Computed values

compound  space group  case  method  remark  result
wurtzite ZnO  P63mc  Se on O's site, charge +2, atom: Se with 1 O at 1.94 Å and 4 Zn at 2.39 to 2.61 Å, part of the defect  HSE06 ΔSCF on r2SCAN geometries  such values missed their lab check, which had only other elements  Se 3d XPS chemical shift vs. Se on the O site (q = 0) 2.75 eV
an O vacancy near the interface of amorphous HfO2 on monolayer MoS2  -  3.1 Å into the amorphous HfO2 from interface 1, total charge +1, reaction: H in the O vacancy → the vacancy + H on a nearby anion  HSE06+D3(BJ)  one path at one site in one model; not checked against measurements  forward activation energy 2.43 eV